{"formula": "β-Si3N4(0001) surface terminated with 6.0 OH nm⁻² and 6.0 NH nm⁻²", "case": "tetrakis(dimethylamido)hafnium adsorbed, surface cell area 1.50 nm²", "xc": "transition-state theory on HSE06-D3(BJ)//r2SCAN+rVV10", "remark": "not checked against measurements; the slab has a lower form", "Arrhenius activation energy for molecular desorption (250 °C) [eV]": 0.94, "base-10 logarithm of the rate constant for desorption of the intact molecule in s⁻¹ at 150 °C": 9.4, "base-10 logarithm of the rate constant for desorption of the intact molecule in s⁻¹ at 250 °C": 11.6, "base-10 logarithm of the rate constant for desorption of the intact molecule in s⁻¹ at 350 °C": 13.0}
{"formula": "methylated a-SiO2 (SiOCH model) with 2.8 Si-CH3 and 1.4 OH per nm²", "case": "bis(ethylcyclopentadienyl)ruthenium adsorbed on a full inhibitor layer of (tert-butyl)(dimethylamino)dimethylsilane (bound by SiMe2(tBu)(NMe2) + H* → SiC6H15* + C2H7N; 0.7 per nm²), surface cell area 1.45 nm²", "xc": "transition-state theory on optB88-vdW//r2SCAN+rVV10", "remark": "not checked against measurements; one patch of a glass that a learned potential made; the slab may have a lower form; with estimated vibrations", "Arrhenius activation energy for molecular desorption (250 °C) [eV]": 0.98, "base-10 logarithm of the rate constant for desorption of the intact molecule in s⁻¹ at 150 °C": 6.6, "base-10 logarithm of the rate constant for desorption of the intact molecule in s⁻¹ at 250 °C": 8.8, "base-10 logarithm of the rate constant for desorption of the intact molecule in s⁻¹ at 350 °C": 10.3}